Calculated properties

We ran r2SCAN on aluminum substituting for germanium (Al_Ge) in SrAuCuGe2 [I-4m2, No. 119] (substitution level 1/10) and found that its a-axis lattice constant is 4.379 Å, its c-axis lattice parameter is 10.42 Å, its mean distance between the dopant and its 5 nearest neighbours is 2.527 Å and its lattice volume change on a per-atom basis is 0.000 %.
We ran PBEsol on calcium substituting for platinum (Ca_Pt) in L12 PtNi3 [Pm-3m, No. 221] (substitution level 1/8) and found that its a-axis lattice constant is 3.619 Å, its mean distance between the dopant and its 12 nearest neighbours is 2.620 Å and its lattice volume change on a per-atom basis is 1.552 %.